1. NiO12P3V2 (P-1, #2): DFT-HSE06 calculated Eg^dir 1.40 eV
2. C2F6MgO6S2 (R-3, #148): DFT-HSE06 calculated Eg^dir 9.03 eV, calculated Eg (with SOC) 8.98 eV
3. Al2CNOSc (R-3m, #166): GW (G0W0@r2SCAN) calculated Eg^dir 2.61 eV, Z_VBM 0.77, QP weight at the CBM 0.78
4. MoO6Rh2 (P42/mnm, #136): DFT-HSE06 calculated Eg^dir 0.75 eV, calculated Eg (with SOC) 0.63 eV, calculated smallest direct gap including spin–orbit coupling (SOC) 0.71 eV
5. NaLaI4 (P2/m): r2SCAN+rVV10 calculated Eg^dir 2.86 eV, calculated Eg (with SOC) 2.61 eV
6. O3PdSr (Pnma, #62): DFT-HSE06 calculated Eg^dir 1.28 eV, calculated Eg (with SOC) 1.28 eV
7. CeLi2O3 (Cmmm, #65): DFT-HSE06 calculated Eg^dir 4.45 eV, calculated Eg (with SOC) 4.17 eV, calculated smallest direct gap including spin–orbit coupling (SOC) 4.30 eV
8. LaMgNbO6Sr (I-4, #82): DFT-HSE06 calculated Eg^dir 5.19 eV, calculated Eg (with SOC) 5.15 eV